First-principles data

Calculations on reacted Cl2 (split into Cl (on Ge) and Cl (on Si)) on H/Si<sub>0.5</sub>Ge<sub>0.5</sub>(100)-(2×1) with two H per dimer, one on each atom (areal coverage of 0.82 per square nanometer) with r2SCAN on r2SCAN+rVV10 geometries (remark: one random arrangement of the alloy; other products may be lower) yield an adsorption-induced vacuum level shift ΔE<sub>vac</sub> (relative to the surface without adsorbate) of 0.45 eV.
Calculations on the reaction Mo(C6H6)2 → C12H11Mo* + H* (by C-H scission, on the surface's metal atoms) at a full inhibitor layer of acetylacetone (enol) (bound by Hacac → C5H7O2* + ½ H2; 3.4 per nm²) on clean TiN (100) facet (1.78 nm² supercell) with r2SCAN+rVV10 (remark: not checked against measurements; from a constrained structure, not a true saddle; its electronic state is in doubt) yield an E<sub>a</sub> from the adsorbed state of 5.34 eV.
Calculations on the gas-phase reaction Si(NEt2)4 + H2O → Si(NEt2)3(OH) + HNEt2 with r2SCAN-D4//PBE0-D3(BJ) (remark: not checked against measurements) yield an enthalpy of reaction at 298 K of -50.5 kJ mol⁻¹.
With r2SCAN+rVV10, we obtain for C on Se's site in free-standing monolayer InSe an equilibrium charge state at midgap of 0.00 e.
With LAK on r2SCAN geometries, we obtain for an O atom (bonded to 2 In and 1 Ga; 2.88 Å from the defect) at an O vacancy holding two H (charge +2; as one H on metal and a hydroxyl; the missing O was bonded to 1 In and 2 Ga; nearest metals In at 2.0 Å, Ga at 2.2 Å, Ga at 2.2 Å, Ga at 3.2 Å and In at 3.3 Å) in amorphous In-Ga oxide (In:Ga = 1:1) (remark: such values missed their lab check; a learned potential made the glass; the structure isn't a minimum in HSE06) a ¹⁷O QCC (C_Q) of 3.28 MHz.
With LDA, we obtain for wz-GaN with a cation-site Lu concentration of 16.7% (zero external stress, random alloy modelled by one Ga<sub>40</sub>Lu<sub>8</sub>N<sub>48</sub> SQS) (remark: the same calculation in HSE06 missed its lab check) a calculated VBM–CBM gap (counting any defect levels) of 2.21 eV.
With ωB97X-D3(BJ), we obtain for the protolytic cleavage of a ligand from TaCl<sub>5</sub> by (CH<sub>3</sub>)<sub>3</sub>CNH<sub>2</sub> yielding Ta((CH<sub>3</sub>)<sub>3</sub>CNH)Cl<sub>4</sub> and HCl in the gas phase an entropy of activation at 298 K and 1 bar (singlet pathway, from separated reactants) of -176.0 J/(mol K) and a ΔZPVE from the separated reactants to the singlet TS of -8.8 kJ mol⁻¹.
With HSE06, we obtain for an interstitial molybdenum atom (Mo<sub>i</sub>) in monoclinic HfO<sub>2</sub> [#14] (total magnetic moment 1 μB for q = +1 and 0 μB for q = 0) (remark: the spin is unsure; such energies were too low in their lab check) a vertical transition energy for radiative electron capture, initial charge state +1 of 0.51 eV and an E<sub>opt</sub> (vertical), electron photoionization to the conduction band from charge 0 of 2.15 eV.
Calculations on H2 adsorbed on a full inhibitor layer of bis(dimethylamino)dimethylsilane (bound by SiMe2(NMe2)2 + H* → SiC4H12N* + C2H7N; 3.1 per nm²) on amorphous Ta<sub>2</sub>O<sub>5</sub> film surface with an areal OH density of 4.7/nm² (1.27 nm² supercell) with r2SCAN+rVV10 (remark: one patch of a glass that a learned potential made; the slab has a lower form) yield a closest-contact distance r<sub>min</sub> from adsorbate H to surface H of 2.75 Å and a net Bader charge of the adsorbed molecule of 0.00 e.
With GGA-PBEsol, we obtain for the CsCl-type RhAl(110) / 4 atomic planes of hcp Ru(0001) / CsCl-type RhAl(110) junction (listed from the bottom up, matched at 5:10:5 surface cells, strained by up to 3.3%, close-packed rows parallel) (remark: the same calculation in r2SCAN missed its lab check; an idealized interface) a work of adhesion of the interface between Ru and the upper RhAl of 4.20 J/m2.
With harmonic transition-state theory on optB88-vdW//rev-vdW-DF2, we obtain for the loss of one H atom from adsorbed CHCHCHCCHO to the Ir(111) surface, leaving CCHCHCCHO* and H* (remark: the same calculation in rev-vdW-DF2 missed its lab check on barriers) a log10 of the forward rate coefficient in s⁻¹ at 200 °C of 8.1, a log10 of the forward rate coefficient in s⁻¹ at 300 °C of 9.1, a log10 of the forward rate coefficient in s⁻¹ at 400 °C of 9.8 and a log10 of the reverse rate constant in s⁻¹ at 300 °C, per site at unit coverages of 8.4.
With B2GP-PLYP-D3(BJ)//ωB97X-D3(BJ), we obtain for gaseous FeOBr2⁻ (sextet, anion of: dibromooxoiron) (remark: the quartet is spin-contaminated, so the true gap may differ much) an electronic energy difference E(quartet) − E(sextet) of 0.31 eV.
Calculations on the dissociative (e,2e) reaction of gas-phase CH<sub>4</sub> leading to neutral CH<sub>3</sub> and the H⁺ ion with PBE0-D3(BJ)//ωB97X-D3(BJ) yield a thermochemical onset at 0 K of 17.96 eV.
With CCSD(T)//ωB97X-D3(BJ), we obtain for the NH<sub>2</sub>⁻ + SiF fragmentation channel in DEA to gaseous SiF(NH<sub>2</sub>) (remark: not checked against measurements) a thermochemical onset at 0 K of 3.90 eV.
With r²SCAN, we obtain for an O atom (bonded to 3 In and 1 Ga; 2.97 Å from the defect) at an O vacancy holding one H (charge +1; as H on metal; the missing O was bonded to 3 In and 1 Ga; nearest metals In at 1.9 Å, In at 2.2 Å, In at 2.6 Å, Ga at 2.7 Å and In at 3.8 Å) in amorphous In-Ga-Zn oxide (In:Ga:Zn = 3:2:1) (remark: not checked against measurements; a learned potential made the glass; without the cell's charged background, about 0.2 eV higher per unit of positive charge; with the core hole its sign may differ) an initial-state O 1s core-level shift (CLS) from the mean O binding energy in the defect-free film of -0.27 eV and an initial-state O 1s core-level shift (CLS) from the same atom's binding energy in the pristine structure of -0.03 eV.
With LAK on r2SCAN geometries, we obtain for a Ga atom (bonded to 4 O; 3.84 Å from the defect) at an O vacancy (charge +2; the missing O was bonded to 2 In, 1 Ga and 1 Zn; nearest metals Ga at 2.1 Å, In at 2.4 Å, Zn at 2.6 Å, In at 2.8 Å and Zn at 3.2 Å) in amorphous InGaZnO4 (remark: such values missed their lab check; a learned potential made the glass; includes a lasting rearrangement of the glass) a ⁷¹Ga quadrupolar coupling constant C_Q of 21.7 MHz.
Calculations on (Sc, Nb) co-doped monoclinic Hf<sub>0.5</sub>Zr<sub>0.5</sub>O<sub>2</sub> (P21/c) with 12.5% Sc and 12.5% Nb on the cation sites (zero external stress, random alloy modelled by one Hf<sub>12</sub>Zr<sub>12</sub>Sc<sub>4</sub>Nb<sub>4</sub>O<sub>64</sub> SQS) with HSE06 on r2SCAN+rVV10 geometries (remark: not checked against measurements) yield a calculated VBM–CBM gap (counting any defect levels) of 4.35 eV.
Calculations on oxygen atoms inserted at random interstitial positions in MoSi<sub>2</sub> [#139] (3.2 defects per 100 lattice sites, static lattice, directionally averaged) with r2SCAN + Kubo-Greenwood on PBEsol geometries (remark: not checked against measurements; over 15% unsure, as the sampled cells differ; the extrapolation to zero broadening is over 20% unsure; the cells have too few levels near the Fermi level for a sure extrapolation; the host has few or slow carriers, so it may be off severalfold) yield a residual resistivity ρ<sub>0</sub> of 163 μΩ cm and a concentration-normalised residual resistivity of the defects of 51 μΩ cm per % of sites.
With r2SCAN (VASP), we obtain for Al on C's site at the quadruple Shockley stacking fault (4,4) on (0001) in SiC [P63mc] (4H polytype, Zhdanov numbers counted towards the Si face, charge -1) a QTAIM charge of Al in the site adjacent to the fault plane of 1.9 e, a minimum Al–Si separation for the site nearest the fault plane of 2.175 Å, an off-center displacement of Al at the site closest to the fault plane of 0.01 Å, an aluminum Bader net charge away from the fault (bulk-like site) of 1.9 e, a smallest aluminum–silicon separation well away from the fault of 2.175 Å and a distance of the Al atom from its ideal site in the bulk-like region far from the fault of 0.01 Å.
With scalar-relativistic r2SCAN, we obtain for a neutral Si atom interacting with a neutral W atom in vacuum (lowest-energy electronic solution found) an energy of the HOMO with the atoms 1.2 Å apart of -3.53 eV, an energy of the HOMO with the atoms 1.3 Å apart of -3.91 eV, an energy of the HOMO with the atoms 1.4 Å apart of -4.43 eV, an energy of the HOMO with the atoms 1.5 Å apart of -4.71 eV, an energy of the HOMO with the atoms 1.6 Å apart of -4.51 eV and an energy of the HOMO with the atoms 1.8 Å apart of -4.40 eV.
With rev-vdW-DF2, we obtain for adsorbed CH<sub>3</sub>I on Al-terminated θ-CuAl<sub>2</sub>(001) a d<sub>min</sub>(I–Al), adsorbate I to surface Al of 2.96 Å, a maximum C-H bond length within the adsorbate of 1.10 Å and an intra-adsorbate C–I bond length of 2.20 Å.
Calculations on an O atom (bonded to 3 Ga; to 2 Ga and 1 Zn without the defect; 2.08 Å from the defect) at an O vacancy (charge +2; the missing O was bonded to 2 Ga and 1 Zn; nearest metals Ga at 2.0 Å, Zn at 2.4 Å, Ga at 2.9 Å, Ga at 3.0 Å and Ga at 3.1 Å) in a-Ga-Zn-O (cation ratio Ga:Zn = 5:1) with r²SCAN (remark: not checked against measurements; a learned potential made the glass; includes a lasting rearrangement of the glass; without the cell's charged background, about 0.2 eV higher per unit of positive charge; with the core hole its sign may differ) yield an initial-state O 1s core-level shift (CLS) from the mean O binding energy in the defect-free film of 0.55 eV and an initial-state O 1s core-level shift (CLS) from the same atom's binding energy in the pristine structure of 0.41 eV.
Calculations on the etch step *Ti + *OH + HCl(g) → *Ti-Cl + H2O(g) (HCl turning OH into H2O, with its Cl going to Ti; once the site has reacted with 1 HCl) on bare (001) face of tetragonal-phase SrTiO<sub>3</sub>, terminated by a TiO<sub>2</sub> plane (1.21 nm² surface cell) with rev-vdW-DF2//r2SCAN+rVV10 (remark: not checked against measurements; a better way to the gas may need less) yield a desorption energy (E<sub>des</sub>) of the gas-phase product of 1.08 eV.
With r²SCAN, we obtain for the fcc Ir(111) / 4 atomic planes of hcp Ru(0001) / fcc Ir(111) junction (listed from the bottom up, strained by up to 0.4%, close-packed rows parallel, the two leads aligned) (remark: this method missed its lab check; an idealized interface) a work of adhesion W<sub>ad</sub> at the Ru/upper Ir interface of 5.47 J/m2.
Calculations on the reaction SiHN(C(CH3)(NCH3))(CH3)* → SiN(C(CH3)(NCH3))(CH3)* + H* on Ni/Si-terminated NiSi(111) with harmonic transition-state theory on optB88-vdW//rev-vdW-DF2 (remark: the same calculation in rev-vdW-DF2 missed its lab check on barriers; the surface itself rearranges) yield a log10 of the reverse rate constant in s⁻¹ at 300 °C, per site at unit coverages of 6.2.
With r2SCAN+rVV10, we obtain for one adsorbed Cu atom at a B-type step (triangular microfacet) of Cu(111) with an alternating Cu–Ni step edge (remark: the added element's arrangement is assumed) a step attachment energy at the ascending step edge, relative to the terrace (negative if bound to the step) of -0.783 eV.
Calculations on Si-H bond oxidation by H<sub>2</sub>O<sub>2</sub> in water (SiGeSn cluster model Si(SiH<sub>3</sub>)(SnH<sub>3</sub>)(OH)-H) (oxidation by a one-step mechanism, 1 mol dm⁻³ etchant, 3 explicit water molecules added) with PBE0-D3(BJ)/SMD//B3LYP-D4 (remark: this method missed its lab check) yield a Gibbs energy change ΔG for forming the prereaction complex from the separated reactants at 25 °C of 14.8 kJ mol⁻¹, a transition-state free energy at 25 °C referenced to infinitely separated reactants (Si–O and H–O bonds formed, Si–H and O–O bonds broken, 3 H transferred) of 123.4 kJ mol⁻¹ and a relative Gibbs energy of the post-reaction complex (25 °C, separated reactants as zero) of -418.4 kJ mol⁻¹.
With a collision-limit estimate on ωB97M-V//PBE0-D3(BJ), we obtain for the gas-phase reaction SiCl3(NEt2) → SiCl3 + NEt2 (remark: not checked against measurements) an upper bound on log10(k∞/s⁻¹) at 200 °C of -25.4, an upper bound on log10(k∞/s⁻¹) at 300 °C of -17.5 and an upper bound on log10(k∞/s⁻¹) at 400 °C of -12.0.
Calculations on the asymmetric 49.1° tilt grain boundary about [111], (0 1 -1)/(-4 5 -1) in fcc Rh with r²SCAN yield a V<sub>exc</sub> per unit area of 0.30 Å and a minimum Rh-Rh internuclear distance of 2.44 Å.
Calculations on C at the Σ3 (111)[1-10] symmetric tilt grain boundary in bcc W (most stable site, one solute atom per 0.70 nm²) with r²SCAN yield a shortest C–W interatomic distance involving the solute of 2.15 Å, a C solute charge from Bader analysis of -1.64 e and a C solute Voronoi volume of 10.7 Å3.
Calculations on the aqueous oxidation of the Si-C bond of Si(OH)3-CH3 (a cluster model of a low-k organosilicate) by peracetic acid (explicit solvation by 3 extra H2O, etchant conc. 1 M, nonconcerted oxidation, alternate mechanism to the lowest found) with ωB97M-V/C-PCM//B3LYP-D4 (remark: this method missed its lab check; a structure keeps a stray imaginary mode; probably too high, as this functional overestimates saddles with a long O-O bond) yield a Gibbs free energy barrier at 25 °C (largest rise from the reactants or any preceding minimum) of 169.1 kJ mol⁻¹.
Calculations on Ga-substituted Al<sub>0.67</sub>Sc<sub>0.33</sub>N in the layered hexagonal phase, kept flat, with Ga at 16.7% cation-site occupancy (Al<sub>24</sub>Sc<sub>16</sub>Ga<sub>8</sub>N<sub>48</sub> SQS supercell, one configuration, coherent with wurtzite (0001) at +2% biaxial strain) with r²SCAN (remark: not checked against measurements) yield an energy relative to the wz film of 163.9 meV per formula unit.